the intermediate in the aqueous cleavage of the Ga-N bond of Ga(OH)2(H2O)-NHGa(OH)2(H2O) (a cluster model of GaN) by H3PO4, 3 further explicit waters, etchant at 1 mol/L, a path on which the metal first binds the new group; at this point: with the bond whole and a new group other than water on the metal by ωB97M-V/SMD//B3LYP-D4 -> Wiberg bond index (WBI) for the Ga-N bond to the departing group 0.54, charge of the central Ga in Knizia's intrinsic atomic orbital scheme 1.32 e, IAO-derived partial atomic charge on the N being displaced -0.95 e
the intermediate in the aqueous cleavage of the Ga-N bond of [Ga(OH)3-NH2]⁻ (a cluster model of GaN in an alkali) by HF, 3 further explicit waters, etchant at 1 mol/L, a path on which the metal first binds the new group; at this point: with the bond whole and a new group other than water on the metal by ωB97M-V/SMD//B3LYP-D4 -> Wiberg bond index (WBI) for the Ga-N bond to the departing group 0.36, charge of the central Ga in Knizia's intrinsic atomic orbital scheme 1.30 e, IAO-derived partial atomic charge on the N being displaced -0.78 e, bond order (Wiberg) of the new Ga–F linkage 0.41
TS1 for Ga–N cleavage by H3PO4 in the GaN cluster model Ga(OH)2(H2O)-NH2 in aqueous solution, 3 further explicit waters, etchant at 1 mol/L, a path on which the metal first binds the new group; at this point: Ga-O forms and 2 H transfers by ωB97M-V/SMD//B3LYP-D4 -> Wiberg bond index (WBI) for the Ga-N bond to the departing group 0.46, charge of the central Ga in Knizia's intrinsic atomic orbital scheme 1.34 e, IAO-derived partial atomic charge on the N being displaced -0.77 e, Wiberg index for the partially formed Ga-O bond 0.15
intermediate formed during Ga–N scission of the GaN model cluster Ga(OH)2(H2O)-NHGa(OH)2(H2O) by aqueous HF, 3 further explicit waters, etchant at 1 mol/L, a path on which the metal first binds the new group; at this point: with the bond whole and a new group other than water on the metal by ωB97M-V/SMD//B3LYP-D4 -> Wiberg bond index (WBI) for the Ga-N bond to the departing group 0.53, charge of the central Ga in Knizia's intrinsic atomic orbital scheme 1.36 e, IAO-derived partial atomic charge on the N being displaced -0.95 e, bond order (Wiberg) of the new Ga–F linkage 0.46
second transition state in the aqueous cleavage of the Ga-N bond of Ga(OH)2(H2O)-NHGa(OH)2(H2O) (a cluster model of GaN) by HF2⁻ with NH4⁺, 3 further explicit waters, etchant at 1 mol/L, its parts already together, a path on which the metal first binds the new group; at this point: Ga-F forms by ωB97M-V/SMD//B3LYP-D4 -> Wiberg bond index (WBI) for the Ga-N bond to the departing group 0.56, charge of the central Ga in Knizia's intrinsic atomic orbital scheme 1.39 e, IAO-derived partial atomic charge on the N being displaced -0.96 e, Wiberg index for the partially formed Ga-F bond 0.10
second saddle point along the reaction path for Ga–N bond rupture by H3PO4 in water-solvated Ga(OH)2(H2O)-NH2 (cluster model for GaN), 3 further explicit waters, etchant at 1 mol/L, a path on which the metal first binds the new group; at this point: Ga-N breaks by ωB97M-V/SMD//B3LYP-D4 -> Wiberg bond index (WBI) for the Ga-N bond to the departing group 0.11, charge of the central Ga in Knizia's intrinsic atomic orbital scheme 1.35 e, IAO-derived partial atomic charge on the N being displaced -0.84 e
second saddle point along the reaction path for Ga–N bond rupture by HCl in water-solvated Ga(OH)2(H2O)-NHGa(OH)2(H2O) (cluster model for GaN), 3 further explicit waters, etchant at 1 mol/L, its parts already together, a path on which the metal first binds the new group; at this point: Ga-N breaks by ωB97M-V/SMD//B3LYP-D4 -> Wiberg bond index (WBI) for the Ga-N bond to the departing group 0.12, charge of the central Ga in Knizia's intrinsic atomic orbital scheme 1.19 e, IAO-derived partial atomic charge on the N being displaced -0.98 e